DFT-r2SCAN run on threefold-coordinated Si atom (O_3≡Si•) near the interface of SiO2 on polar 4H-SiC faces, 4.6 Å into the amorphous SiO2 from interface 1, the Si face, (0001), of 4H-SiC against SiO2, total charge 0, reaction: Si-H + HCl → Si-Cl + H2 (remark: one path at one site in one model; not checked against measurements) finished: E_rel of the initial state (ref. charge-neutral passivated site alone and free HCl) = 0.23 eV, relative energy of the transition structure (zero: neutral passivated defect alone + gaseous HCl) = 1.76 eV, energy of the separated products relative to the separated reactants = -0.60 eV